Calculated properties

With r²SCAN on HSE06 geometries, we obtain for the (C_O–Y_Al) defect complex in corundum (Al2O3) (charge -1, spin 1/2, about C1 symmetry, nucleus: O with 4 Al at 1.85 to 1.96 Å, 2.65 Å from the atom with the most spin) (remark: in a test radical the isotropic part was over 25% off the all-electron value) an a_iso(¹⁷O) of -25.2 MHz and an A_dip(¹⁷O) (A∥ = A_iso + 2A_dip) of -4.57 MHz.